DFT results

| Crystal | Space group | Case | Functional | Remark | Result |
|---|---|---|---|---|---|
| NiTiP₂O₈ | C2/m | - | r2SCAN | - | highest magnetic moment on any atom 1.67 μB; μ_0M_s 0.00 T; FM stabilisation energy against the most favourable competing order -2 meV per magnetic atom |
| CsScS2 | R-3m | - | r2SCAN+rVV10 | - | computed direct band gap 2.72 eV |
| Co₃VHf₂ | R3̄m | - | r2SCAN | - | volumetric mass density 11.72 g cm⁻³; decomposition energy (negative if stable) 65 meV/atom; cohesive energy per atom 5.52 eV/atom; density of states at the Fermi energy 0.85 per eV per atom |
| Sn₇Mg₂Te₁₀ | R3̄m | - | r2SCAN | the magnetic order is undecided | magnetic moment per atom 0.0 Bohr magnetons per atom |
| Ge₅As₂Te₈ | P3̄m1 | - | r2SCAN+D4 | - | computed band gap 0.1 eV |
| Al₃Cr₂SiC | Fd3̄m | (311) face | PBEsol | - | surface energy 0.8 J/m2 |
| ZnUO4 | P2/c | - | r2SCAN | - | r2SCAN electronic dielectric constant 5.89 |
| Cu3Au-type Pt₃Hf | - | neutral vacant platinum site (Va_Pt) | r2SCAN with the RPA's correction | - | V_Pt formation energy (RPA-corrected) 2.52 eV |
| PdPrCsO₃ | C2/m | - | HSE06 | - | volumetric mass density 6.68 g cm⁻³; decomposition energy (negative if stable) -26 meV/atom |
| Hf₁₇Te₁₈ | P4mm | - | r2SCAN+D3 | - | formation energy -0.8 eV/atom |
| RbNaCu2O4 | Pnma | - | HSE06 | - | computed band gap 2.8 eV |
| Al₉Mg₇Ba₃CsN₁₆ | P1 | (010) face | r2SCAN | - | surface energy 1.2 J/m2 |
| InSc₈Se₆S₆ | C2/m | - | r2SCAN | - | average volume per atom 24 Å³ per atom |
| Dy₃CdO₂B₂H₈Br₄F | P3 | (0001) face, against: GaAs | band alignment (HSE06, as a correction to r2SCAN+rVV10) | about 0.3 eV more on a face of like energy; 4f levels left out | conduction-band discontinuity with respect to GaAs (HSE06 hybrid functional, lowest-energy surface) 0.19 eV; lower of the HSE06 electron and hole injection barriers from GaAs 0.19 eV |
| NiSc₂Si₂ | C2/m | - | r2SCAN | - | average volume per atom 16 Å³ per atom |
| Zr₇UB₁₆ | P6/mmm | - | r2SCAN | - | bulk modulus 231 GPa |
| TaHfN₂ | Pbcm | - | r2SCAN | - | bulk modulus 312 GPa |
| ZrLi₂Cs₂S₄ | P4₂/mcm | - | r2SCAN | - | volumetric mass density 3.17 g cm⁻³; decomposition energy (negative if stable) 46 meV/atom; cohesive energy per atom 4.08 eV/atom |
| K2Ti(OH)6 | R-3 | - | r2SCAN+rVV10 | - | computed direct band gap 4.03 eV |
| Os2Te3Se | P21 | (102) surface | r2SCAN+rVV10 | - | surface energy 1.3 J/m2 |
| In4Sb2Te3 | Imm2 | - | r2SCAN+rVV10 | - | bulk modulus 29 GPa |
| BaSi₄O₉ | P6̄c2 | ion: Cu, by: interstitial, directions: 1 | a search for hops corrected in HSE06 (with a learned potential, which alone relaxed some or all structures) | - | HSE06 migration barrier of interstitial Cu along the lowest-energy path 1.33 eV |
| Pt₈Mo | I4/mmm | (301) face | r2SCAN | - | surface energy 1.8 J/m2 |
| Hg₂SiTe₄ | I4̄ | (100) face | r2SCAN+rVV10 | - | surface energy 0.6 J/m2 |
| Bi₄Ba₁₁Te₅ | Cc | - | r2SCAN+rVV10 | - | formation energy -1.6 eV/atom |
| Na₇EuBe₈SiO₃₂As₇ | C2 | - | PBE0 | - | volumetric mass density 3.49 g cm⁻³; decomposition energy (negative if stable) 15 meV/atom |
| SnCaF₆ | Fm3̄m | - | r2SCAN | - | rigidity modulus 25 GPa; elastic modulus (E) 65 GPa |
| MoGeSi | P4/nmm | - | r2SCAN | - | volumetric mass density 7.26 g cm⁻³; cohesive energy per atom 5.03 eV/atom; density of states at the Fermi energy 0.117 per eV per atom |
| Cu₂IrLa₄Si₃HCl | R3m | - | PBEsol | - | formation energy -0.9 eV/atom |
| ScMgTmCS₂ | P3m1 | (011̄2) face, against: TiO2 | band alignment in G0W0 (on r2SCAN's bands) | 4f levels left out | G0W0 valence band offset (hole barrier) from rutile TiO₂ -3.28 eV; minimum band offset relative to rutile TiO₂ (G0W0) -3.28 eV |
| GaTi2VO8 | Pmma | (001) surface | HSE06, as a correction to r2SCAN+rVV10 | - | E_vac − E_VBM (HSE06) 8.21 eV; depth of the HSE06 conduction band edge below the vacuum level at the most stable surface 5.35 eV |
| BeLa₇Ca₁₆Sb₈O₄₈ | P1 | - | r2SCANh | the magnetic order is undecided | highest magnetic moment on any atom 0.64 μB |